Simulation summary

According to r2SCAN, TiNb3SiS4 (space group I4/mcm) (remark: the magnetic order is undecided) has a largest atomic magnetic moment of 0.19 μ_B, a spontaneous magnetization of 0.03 T and a magnitude of the spin polarisation of the Fermi-level density of states of 44 %. According to r2SCAN, TaVCo (space group Amm2) has a largest atomic magnetic moment of 1.41 μ_B, a spontaneous magnetization of 0.00 T, a magnitude of the spin polarisation of the Fermi-level density of states of 0.00 % and an energy gain of the FM state over the most stable alternative spin configuration of -12 meV per magnetic atom. According to r2SCAN+rVV10, cesium bismuth tungsten oxide (Cs5BiWO3) (space group #36) (remark: the magnetic order is undecided) has a largest atomic magnetic moment of 0.07 μ_B, a spontaneous magnetization of 0.02 T and a magnitude of the spin polarisation of the Fermi-level density of states of 56 %. According to r2SCAN, YCoSi (space group P4/nmm) has a largest atomic magnetic moment of 0.93 μ_B, a spontaneous magnetization of 0.00 T, a magnitude of the spin polarisation of the Fermi-level density of states of 0.00 % and an energy gain of the FM state over the most stable alternative spin configuration of -17 meV per magnetic atom. According to r2SCAN+U+rVV10, Mn13Ge2I24 (space group P-3) (remark: the magnetic order is undecided) has a largest atomic magnetic moment of 4.62 μ_B, a spontaneous magnetization of 0.53 T and an energy gain of the FM state over the most stable alternative spin configuration of 0.0 meV per magnetic atom. According to r2SCAN, strontium cadmium iridium oxide (Sr2CdIrO6) (space group #14) has a largest atomic magnetic moment of 1.18 μ_B, a spontaneous magnetization of 0.00 T and an energy gain of the FM state over the most stable alternative spin configuration of -15 meV per magnetic atom. According to r2SCAN, ThCoH2 (space group Cmcm) has a largest atomic magnetic moment of 1.30 μ_B, a spontaneous magnetization of 0.24 T, a magnitude of the spin polarisation of the Fermi-level density of states of 55 % and an energy gain of the FM state over the most stable alternative spin configuration of 36 meV per magnetic atom. According to r2SCAN, Ta2FeAl3 (space group P63/mmc) has a largest atomic magnetic moment of 2.19 μ_B, a spontaneous magnetization of 0.00 T, a magnitude of the spin polarisation of the Fermi-level density of states of 0.00 % and an energy gain of the FM state over the most stable alternative spin configuration of -46 meV per magnetic atom. According to r2SCAN+rVV10, potassium strontium chromium phosphide (KSr2Cr4P4) (space group #129) has a largest atomic magnetic moment of 2.81 μ_B, a spontaneous magnetization of 0.00 T, a magnitude of the spin polarisation of the Fermi-level density of states of 0.00 % and an energy gain of the FM state over the most stable alternative spin configuration of -130 meV per magnetic atom. According to r2SCAN, cobalt nickel aluminum silicide (Co3NiAlSi3) (space group #6) (remark: the magnetic order is undecided) has a largest atomic magnetic moment of 0.72 μ_B, a spontaneous magnetization of 0.18 T, a magnitude of the spin polarisation of the Fermi-level density of states of 30 % and an energy gain of the FM state over the most stable alternative spin configuration of 3 meV per magnetic atom. At the r2SCAN+rVV10 level, Cd31TcTe24Se8 (space group #35) shows a largest atomic magnetic moment of 3.36 μ_B, a spontaneous magnetization of 0.00 T and an energy gain of the FM state over the most stable alternative spin configuration of -2 meV per magnetic atom. At the r2SCAN level, cobalt aluminum boride (Co10AlB3) (space group #225) shows a largest atomic magnetic moment of 1.73 μ_B, a spontaneous magnetization of 1.06 T, a magnitude of the spin polarisation of the Fermi-level density of states of 68 % and an energy gain of the FM state over the most stable alternative spin configuration of 65 meV per magnetic atom.